Simulation summary

Task: estimate the MACE-MPA-0 (machine-learned potential) result for AlLuIn2S6 (R3, no. 146).
Answer: wavenumber of the lowest-lying optical phonon at the Brillouin zone centre (negative if imaginary) 70.80 cm-1

Task: estimate the r2SCAN result for β-cristobalite SiO2 (I-42d) (+1.2% shear strain between [110] and [001]).
Answer: wavenumber of the lowest-lying optical phonon at the Brillouin zone centre (negative if imaginary) 138.1 cm-1, Tr(κ_L)/3 at 300 K 11.24 W/(m·K), phonon thermal conductivity perpendicular to the c-axis at 300 K 11.60 W/(m·K), c-axis κ_lat at 300 K 10.54 W/(m·K) and average κ_L at 300 K (isotopically pure) 11.26 W/(m·K)
Experiment gives unstrained SiO2 (amorphous, fused quartz glass) a thermal conductivity of 1.4 W/(m K). Experiment gives unstrained SiO2 (hexagonal) a thermal conductivity of 13 W/(m K) (along c, 298 K). Experiment gives unstrained SiO2 (phase not stated) a thermal conductivity of 6.19 W/(m K) (single crystal, in the basal plane, 323 K).

Task: estimate the r2SCAN result for ordered Mg0.5Hg0.5O (R-3m, no. 166) (4 GPa).
Answer: wavenumber of the lowest-lying optical phonon at the Brillouin zone centre (negative if imaginary) 127.9 cm-1

Q: What does r2SCAN give for BeAg2GeTe3Se (P1) (+3% biaxial strain in the (001) plane, other dimensions held)?
A: The wavenumber of the lowest-lying optical phonon at the Brillouin zone centre (negative if imaginary) is 30.17 cm-1.